Simulation summary

compound	space group	case	theory	electronic density of states near the Fermi level (within about 0.2 eV) [states/eV per atom]
TaAlN2	P3m1	(11-20) surface, 7.8 Å film	r²SCAN	0.319